Simulation summary

crystal & symmetry & system & method & result \\
\hline
Sn$_{4}$S$_{5}$Te$_{3}$ & P3m1 & +2% uniaxial deformation along [1$\bar{1}$00] & HSE06+D3(BJ) & mean density of states in a window of roughly ±0.4 eV centred on E$_{F}$ 0.165 states/eV per atom \\
HfZrMo$_{6}$N$_{8}$ & Fmmm & - & AM05 & mean density of states in a window of roughly ±0.4 eV centred on E$_{F}$ 0.561 states/eV per atom \\
Ag2Sn2SiGeSe8 & C2 & - & DFT-PBEsol & mean density of states in a window of roughly ±0.4 eV centred on E$_{F}$ 0.356 states/eV per atom \\
C14 TiCr$_{2}$ & - & - & DFT (LDA) & mean density of states in a window of roughly ±0.4 eV centred on E$_{F}$ 0.800 states/eV per atom \\
Ti$_{8}$SiGeC$_{4}$S$_{2}$ & Imm2 & at p = 4 GPa & DFT (r2SCAN) & mean density of states in a window of roughly ±0.4 eV centred on E$_{F}$ 0.351 states/eV per atom \\
HfTa2SnSe8 & P2/m & - & DFT-PBEsol & mean density of states in a window of roughly ±0.4 eV centred on E$_{F}$ 0.255 states/eV per atom \\
ZrNb$_{2}$MoS$_{8}$ & Imm2 & - & GAM & mean density of states in a window of roughly ±0.4 eV centred on E$_{F}$ 0.653 states/eV per atom \\
Ti$_{4}$Nb$_{4}$W$_{4}$CoCu$_{3}$ & P$\bar{4}$3m & - & DFT (r2SCAN) & mean density of states in a window of roughly ±0.4 eV centred on E$_{F}$ 0.766 states/eV per atom; spin polarization near the Fermi level 4.62 %; maximum spin magnetic moment on a single atom 1.546 Bohr magnetons \\
MoAu$_{5}$ & P2/m & (001) plane strained biaxially by +1.6% & HISS & mean density of states in a window of roughly ±0.4 eV centred on E$_{F}$ 0.279 states/eV per atom; maximum spin magnetic moment on a single atom 2.991 Bohr magnetons \\
Ge7SiC4 & P3m1 & - & DFT-PBEsol & mean density of states in a window of roughly ±0.4 eV centred on E$_{F}$ 0.250 states/eV per atom \\
Sc$_{6}$ZnS$_{2}$ & P$\bar{6}$2m & P$\bar{6}$2m ordering, 0% unlike pairs & WC & mean density of states in a window of roughly ±0.4 eV centred on E$_{F}$ 1.211 states/eV per atom \\
TaPtTe$_{5}$ & Cmcm & (010) plane strained biaxially by +1.5% & r²SCAN+D3(BJ) & mean density of states in a window of roughly ±0.4 eV centred on E$_{F}$ 0.288 states/eV per atom; E$_{strained}$ − E$_{unstrained}$ 5.781 meV atom⁻¹; average in-plane normal stress (+ tensile, − compressive) 2.130 GPa \\